Calculations on a free-standing (110) film of 8 cation layers cut from monoclinic (P21/c) HfO2 (at +1.5% biaxial strain, bare) with PBEsol on r2SCAN+rVV10 geometries (remark: not checked against measurements) yield a γ_surf (mean of both faces, relative to the equally strained crystal) of 1.5 J/m2, an E − E_bulk(monoclinic P21/c, unstrained) of 466.1 meV per cation, an energy of the equally strained parent crystal relative to the unstrained bulk monoclinic (P21/c) phase of 15.1 meV per cation and an absolute electrostatic potential energy difference between the vacuum regions on either side of the slab of 0.00 eV.

With r2SCAN+rVV10, we obtain for a free-standing Hf0.5Zr0.5O2 slab (parent phase: monoclinic P21/c, orientation: (100), cation layers: 6) (Hf planes alternating with Zr planes, NH3 coverage: 2 per 27 Å² cell on each face) (remark: not checked against measurements) a γ_surf (mean of both faces, relative to the crystal and free NH3 at 0 K) of 0.5 J/m2, an energy above the monoclinic bulk (space group P21/c), with NH3 referenced to the free molecule at 0 K of 139.2 meV per cation and a reaction energy per NH3 taken up by the bare film (negative if exothermic) of -1.350 eV.

Calculations on a freestanding (100)-oriented antipolar Pbca ZrO2 thin film with a thickness of 8 cation layers (orientation given in the axes of a 10.1 × 5.3 × 5.1 Å cell, both faces clean) with LDA on r2SCAN+rVV10 geometries (remark: not checked against measurements) yield a γ_surf (mean of both faces) of 2.0 J/m2, a ΔE vs. bulk monoclinic (P21/c) of 433.8 meV per cation, a ΔE_bulk of the parent phase relative to the m-phase (P21/c) of 26.4 meV per cation and an absolute electrostatic potential energy difference between the vacuum regions on either side of the slab of 0.00 eV.